Calculated properties

Crystal & Symmetry & Case & Functional & Calculated electronic band gap [eV] \\
\hline
Rh2Pd3 & R-3m & - & HSE03 & 0.00 \\
V2RhC (11-20) & R3m & thickness t = 7.1 Å & DFT (PBEsol) & 0.00 \\
Ni3Cu & C2/m & (010) surface, 4.9 Å film & HISS & 0.00 \\
Pd8GaTe2 & P-1 & - & hybrid DFT (HSE06) & 0.00 \\
Mo3WPt4 & Fmm2 & - & DFT (PBEsol) & 0.00 \\
CaPtAl & - & film, in (10-10) orientation,, slab thickness of about 12 Å, indexed in the ordered cell, Ca atoms nearest the surface replaced with Zr & DFT (LDA) & 0.00 \\
KFe2Se3 (110) & Cmcm & thickness t = 6.9 Å & DFT (r2SCAN) & 0.00 \\
Nb3Ru & - & (010) film, about 9 Å thick ({110} on the underlying cubic axes), with Ta for the outermost Nb & hybrid DFT (HSE06) & 0.00 \\
Ca3Sn & P63/mmc & (10-10) surface, 12.3 Å film & r²SCAN+SOC & 0.00 \\
Ca2Pb4Se3S3 & Pmmm & - & DFT (PBEsol) & 0.99 \\
Al2NP & Pmn21 & - & AM05 & 0.20 \\
NbV5 (10-10) & P-3m1 & thickness t = 3.7 Å & SOGGA & 0.00 \\